Q: What does DFT-HSE06 give for Ge-site Fe (Fe(Ge)) in Cu2Sb-type manganese aluminum germanide (space group P4/nmm) (1 in 8)?
A: The density of states within about 0.4 eV of the Fermi energy is 0.276 states/eV per atom, the spin polarization ratio near the Fermi energy is -13.76 %, the total magnetic moment per cell is 27.55 Bohr magnetons and the maximum site-projected spin moment is 3.507 Bohr magnetons.

Task: estimate the DFT-r2SCAN result for Ni-site Ag (Ag(Ni)) in Fe7Ni2 (space group P-3m1) (1 in 8).
Answer: density of states within about 0.4 eV of the Fermi energy 0.709 states/eV per atom, spin polarization ratio near the Fermi energy -62.22 %, total magnetic moment per cell 82.6 Bohr magnetons and maximum site-projected spin moment 2.925 Bohr magnetons

Task: estimate the DFT-PBEsol result for Sn substituting for Al (site 1 of 3) in Y2IrPt3Al4 (space group P-4m2) (1 in 16).
Answer: density of states within about 0.4 eV of the Fermi energy 0.529 states/eV per atom

Task: estimate the rev-vdW-DF2 result for Re substituting for Si in Ni3Si (space group Pm-3m) (12.5% Re).
Answer: density of states within about 0.4 eV of the Fermi energy 0.646 states/eV per atom

Task: estimate the DFT (LDA) result for a neutral As-on-Se antisite defect (As(Se)) in Y8As4PSe3 (space group R-3m) (32-atom cell).
Answer: density of states within about 0.4 eV of the Fermi energy 0.263 states/eV per atom

Q: What does r2SCAN+SOC give for Zr-site Na (Na(Zr)) in Zr2Ti2VN5 (space group R-3m) (1 in 8) (remark: doubtful: the cells may differ in a second way, such as a distortion that only some of them made, so their differences needn't come from the stated change)?
A: The density of states within about 0.4 eV of the Fermi energy is 0.419 states/eV per atom.

Q: What does AM05 give for CaYPt4Sn2 (space group P-6m2)?
A: The density of states within about 0.4 eV of the Fermi energy is 0.489 states/eV per atom.

Task: estimate the r2SCAN+SOC result for Ti2TaW2N5 (space group P3m1).
Answer: density of states within about 0.4 eV of the Fermi energy 0.416 states/eV per atom

Task: estimate the DFT-r2SCAN result for a neutral Au-on-Ta antisite defect (Au(Ta)) in Hf2TaAu (space group P4/mmm) (32-atom cell).
Answer: density of states within about 0.4 eV of the Fermi energy 0.849 states/eV per atom

Task: estimate the DFT-HSE06 result for a neutral Pt-site vacancy (V(Pt)) in BaPt4In (space group F-43m) (24-atom cell).
Answer: density of states within about 0.4 eV of the Fermi energy 0.327 states/eV per atom

Q: What does DFT-HSE06 give for Ti6Al2P (space group P-62m)?
A: The density of states within about 0.4 eV of the Fermi energy is 0.546 states/eV per atom.

Task: estimate the MS0 result for ordered Hf2.5Zr0.5PAs (space group Amm2).
Answer: density of states within about 0.4 eV of the Fermi energy 0.533 states/eV per atom

Q: What does DFT-PBEsol give for Cu-site Co (Co(Cu)) (next to 8 Al and 3 Ni) in Ni2Cu4Al9 (space group P-3m1) (1 in 12)?
A: The density of states within about 0.4 eV of the Fermi energy is 0.214 states/eV per atom.

Q: What does DFT-r2SCAN give for Sc-site Y (Y(Sc)) in Sc2Ir6B (space group Fm-3m) (1 in 8) (remark: doubtful)?
A: The density of states within about 0.4 eV of the Fermi energy is 0.420 states/eV per atom.

Q: What does vdW-DF-C09 give for alpha-chromium?
A: The density of states within about 0.4 eV of the Fermi energy is 0.748 states/eV per atom.

Q: What does optB88-vdW give for La4RhIn (space group C2/c)?
A: The density of states within about 0.4 eV of the Fermi energy is 1.099 states/eV per atom.